DFT results

Task: estimate the optB88-vdW//r2SCAN+rVV10 result for the reaction triazole → C2H2N3* + H* (by C-H scission; triazole = 1,2,4-triazole) on clean (0001) facet of Ru (1.01 nm² periodic slab model) (remark: not checked against measurements).
Answer: annealed-surface reaction energy, separated reactants to adsorbed products -1.95 eV

Task: estimate the HSE06-D3(BJ)//r2SCAN+rVV10 result for the reaction PH2C(CH3)3(g) → PHC(CH3)3* + H* (dissociative adsorption) at two bonded surface atoms (bare Si and bare Si) on otherwise H-terminated Si(110) (1.25 nm² simulation cell) (remark: not checked against measurements).
Answer: binding energy before reaction (negative if bound) -1.77 eV and energy change on going from the separated reactants to the product -2.26 eV

Q: What does r2SCAN with HSE06 band edges give for iron at the copper position (FeCu) in Cu2O in Pn-3m (remark: this method missed its lab check on levels)?
A: The zero-phonon energy for hole capture at a centre of charge 0 is 1.07 eV, the relaxation energy for hole capture in charge state 0 is 0.07 eV and the PL FWHM (300 K, hole capture, initial charge 0) is 0.14 eV.

Q: What does r2SCAN give for interstitial H at the Σ3 (111)[1-10] symmetric tilt grain boundary in bcc Mo (one H atom per 0.17 nm² of boundary, pulled along its normal at 0 K with the lateral lattice held, 30-site bicrystal 4.5 Å across at its narrowest with boundaries 14 Å apart, strain counted from the clean bicrystal's length)?
A: The distance between the H-Mo neighbours that the load stretches most (at 0% strain) is 2.21 Å and the radius of the largest cavity at a strain of 0%, from its centre to the nearest nucleus is 1.9 Å.

Q: What does r2SCAN+rVV10 give for the reaction Mg* + F* + Al(CH3)3(g) → Mg(CH3)* + AlF(CH3)2(g) at a top Mg atom (originally bonded to 5 F) on (110)-oriented MgF2 surface (in-plane supercell area: 1.58 nm2) (remark: not checked against measurements; a state may be metastable)?
A: The reaction energy ΔE for taking up the ligand is 1.40 eV.

Task: estimate the optB88-vdW//rev-vdW-DF2 result for the reaction CH3O* → HCHO* + H* on Sc/Si-terminated ScSi(010) (axes c < a < b) (remark: the same calculation in rev-vdW-DF2 missed its lab check).
Answer: activation barrier relative to the adsorbed reactant 1.27 eV

Task: estimate the B3LYP-D4/C-PCM result for the transition state in the aqueous cleavage of the Ti-O bond of Ti(OH)2F-OTi(OH)3 (a cluster model of TiO2) by acid hydrolysis with H3O⁺ (3 further explicit waters, etchant at 1 mol/L, hydrolysis; at this point: Ti-O breaks).
Answer: internuclear distance of the scissile Ti–O bond to the leaving group 3.490 Å and imaginary-mode frequency νi (magnitude) 43 cm-1

Q: What does r2SCAN give for manganese in an interstitial position (Mn_i) in wurtzite ZnO in P6_3mc (lowest-energy structure on the migration pathway) (remark: a rival form or path lies close; the supercell may bias an open shell's anisotropy; not checked against measurements)?
A: The lowest principal elastic dipole moment at charge +2 and EF = Ev (positive sign: defect expands the lattice) is 15.2 eV, the middle eigenvalue of the elastic dipole tensor, charge state +2, EF at the valence band maximum (positive for lattice expansion) is 17.4 eV and the maximum eigenvalue of the elastic dipole tensor Pij for q = +2 and EF = E_VBM (positive = expansive) is 19.0 eV.

Task: estimate the r2SCAN+rVV10 result for the reaction TaCl5 → TaCl4* + Cl* at a full inhibitor layer of butanethiol (bound by BuSH → C4H9S* + ½ H2; 6.1 per nm²), less one molecule per cell, on clean (111) facet of Cu (1.48 nm² periodic slab model).
Answer: r‡(Ta–Cl) for the reacting atoms 3.17 Å and r‡(Cl–Cu) for the reacting atoms 2.37 Å

Task: estimate the r2SCAN with semicore states result for an O atom (bonded to 1 Ga and 3 Zn at 1.84 to 2.08 Å) in amorphous indium gallium zinc oxide with an atomic ratio of In:Ga:Zn = 1:3:6 (defect-free quenched configuration #1) (remark: such values missed their lab check; a learned potential made the glass).
Answer: nuclear quadrupole coupling constant C_Q of ¹⁷O -1.36 MHz

Task: estimate the r2SCAN result for an O atom (bonded to 2 In and 1 Ga; 2.65 Å from the defect) at an O vacancy holding one H (charge -1; as H on metal; the missing O was bonded to 1 In and 2 Zn; nearest metals Zn at 1.9 Å, In at 2.4 Å, Zn at 2.8 Å, Ga at 3.2 Å and Ga at 3.4 Å) in amorphous InGaZnO4 with a low mass density of 5.24 g cm⁻³ (remark: not checked against measurements; a learned potential made the glass; metals trap two of the electrons, and in HSE06 such forms are almost never as stable as charge +1; without the cell's charged background, about 0.2 eV higher per unit of positive charge; with the core hole its sign may differ).
Answer: initial-state chemical shift of the O 1s binding energy from its mean in the defect-free film 0.23 eV and initial-state contribution to the O 1s binding energy shift, referenced to the same atom with no defect present 0.36 eV

Q: What does LAK + Boltzmann transport with a constant mean free path give for Hf2Hg in I4/mmm (cell and coordinates from the r²SCAN meta-GGA) (remark: not checked against measurements; the lattice has imaginary phonons at 295 K in one or more functionals)?
A: The transverse orbital magnetoresistance Δρ/ρ at Bλ = 100 T nm (averaged over three axes) is 0.86 %, the transverse orbital magnetoresistance Δρ/ρ at Bλ = 1000 T nm (averaged over three axes) is 33 %, the longitudinal orbital magnetoresistance Δρ/ρ at Bℓ = 100 T nm, averaged over three axes is 0.22 % and the longitudinal orbital magnetoresistance Δρ/ρ at Bℓ = 1000 T nm, averaged over three axes is 7.7 %.

Task: estimate the rev-vdW-DF2//r2SCAN+rVV10 result for the removal of one surface atom as InH(g) on initially bare InP(110), after adsorbing 5.4 H per nm² (1.47 nm² cell) (remark: not checked against measurements; an upper bound).
Answer: lowest-energy removal cost among the sites examined, any ligands taken off the surface 3.57 eV

Task: estimate the r2SCAN result for P substitution for Ni at the (011) TB in MnP-type NiSi (solute swapped for a Ni atom 2.7 Å from the plane of the boundary, one per 0.66 nm² of boundary area) (remark: not checked against measurements).
Answer: energy of the segregated solute minus that of the solute on a substitutional site in bulk NiSi -0.43 eV

Q: What does r2SCAN molecular dynamics give for the recoil ejection of O from the surface of initially bare TiN(100), then modified (N replaced by O: 5.6 per nm²) (9.549 eV O recoil perpendicular to and away from the surface, site 0.16 Å below the outermost atom, 5 O–Ti surface bonds, cell area 0.71 nm², 0 K, one run)?
A: The magnetization integrated over the atomic spheres of the O at 49.33 fs is 1.11 μ_B and the magnetization integrated over the atomic spheres of the O at 59.49 fs is 1.17 μ_B.

Task: estimate the r2SCAN+rVV10 result for a T-phase (P42/nmc) HfO2 (001) film with 6 layers of metal ions and vacuum on both sides (indexing cell 3.6 × 3.6 × 5.2 Å, biaxial strain: +1.5%, adsorbates: none) (remark: not checked against measurements; it may have no barrier to the lower form; only metastable; the k-mesh can miss a band edge).
Answer: VBM depth below the mean vacuum level of the two faces 7.55 eV, average electron affinity (EA) of the top and bottom surfaces 3.02 eV and theoretical energy gap (counting any surface states) 4.52 eV

Q: What does HSE06 on r2SCAN geometries give for carbon-doped SiGe (F-43m) with a dopant concentration of 7.3×10²⁰ atoms/cm³ (3.12% of the germanium replaced) (ordered alloy, periodic dopants in charge state q = 0, undoped lattice parameters from r2SCAN, w/o SOC) (remark: not checked against measurements)?
A: The relative conduction band velocity at EF assuming one electron per dopant (doped over undoped, with the dopant-array band-folding correction) is 0.96, the conduction-band spectral weight after unfolding, at the energy one electron per impurity atom would reach is 82 %, the contribution of carbon orbitals to the conduction band at the hypothetical Fermi surface for one electron per dopant is 2.3 % and the pre-doping CB weight on the replaced atom at EF for 1 e⁻ per dopant is 1.7 %.

Q: What does RPBE//rev-vdW-DF2 give for the reaction 3 [Al(N(CH3)2)3]2(g) + Ru(CO)4(g) → RuAl6(s) + 9 HN(CH3)2(g) + 9 CH3NCH2(g) + 4 CO(g) (remark: this method missed its lab check, putting depositions too far uphill)?
A: The reaction energy from total electronic energies is 13.22 eV, the reaction free energy at 200 °C with each gas at 1 bar is -2.25 eV, the reaction free energy at 300 °C with each gas at 1 bar is -5.20 eV and the reaction free energy at 400 °C with each gas at 1 bar is -8.14 eV.

Q: What does harmonic transition-state theory on optB88-vdW//rev-vdW-DF2 give for CH2NH* decomposition to CH2* + NH* on an Si-terminated IrSi(011) slab with axes labelled so that b < a < c (remark: the same calculation in rev-vdW-DF2 missed its lab check on barriers)?
A: The decadic logarithm of the forward rate coefficient in s⁻¹ at 200 °C is -3.6, the decadic logarithm of the forward rate coefficient in s⁻¹ at 300 °C is -0.5, the decadic logarithm of the forward rate coefficient in s⁻¹ at 400 °C is 1.7, the log10 of the reverse rate constant in s⁻¹ at 300 °C, per site at unit coverages is 4.2 and the log10 of the reactive sticking coefficient at 300 °C is -4.9.

Task: estimate the LAK on r2SCAN geometries result for an O atom (bonded to 4 In; 3.25 Å from the defect) at interstitial H (charge -1; as a hydroxyl; nearest metals In at 2.4 Å, In at 2.6 Å, In at 2.7 Å, In at 2.8 Å and Ga at 3.1 Å) in a-InGaO (In:Ga = 2:1) (remark: such values missed their lab check; a learned potential made the glass; metals trap two of the electrons, and in HSE06 such forms are almost never as stable as charge +1).
Answer: nuclear quadrupole coupling constant C_Q of ¹⁷O -2.07 MHz

Task: estimate the PBEsol on HSE06 geometries result for carbon at the nitrogen position next to the nitrogen vacancy (CN–VN) in wurtzite AlN (charge -1, spin 1/2, about Cs symmetry, nucleus: C with 4 Al at 1.90 to 1.92 Å, part of the defect, 3.54 Å from the atom with the most spin).
Answer: isotropic ¹³C hyperfine coupling constant -2.84 MHz, axial component b of the carbon-13 hyperfine tensor (A∥ = a + 2b) 0.10 MHz and atomic spin population (Voronoi partitioning) -0.003 electrons

Q: What does r2SCAN+rVV10//rev-vdW-DF2 give for adsorbed CCHC on Rh(111) (remark: the same calculation in rev-vdW-DF2 missed its lab check; the slab's lower magnetic state isn't used)?
A: The reaction energy of formation from gaseous CH4 and gaseous H2 is 4.15 eV.

Q: What does r2SCAN+rVV10 give for a shorted capacitor of wurtzite Al0.67Sc0.33N (0001) between TiN(001) electrodes (8 cation planes thick, ordered alloy with zigzag chains of the rarer cation, rock-salt TiN strained to fit the film, abrupt single-domain model, planes counted from the interface that the polarization points away from) (remark: not checked against measurements; the electrode is strained by up to 5.6%)?
A: The g(EF) for cation layer 7 is 0.0097 per eV per cation and the g(EF) for cation layer 8 is 0.066 per eV per cation.

Task: estimate the r2SCAN result for an O atom (bonded to 2 Ga and 1 Zn at 1.82 to 1.96 Å) in a-GaZnO (Ga:Zn = 5:1) (defect-free quenched configuration #1) (remark: such values missed their lab check; a learned potential made the glass).
Answer: nuclear quadrupole coupling constant C_Q of ¹⁷O 4.55 MHz and asymmetry parameter η of the electric field gradient tensor 0.20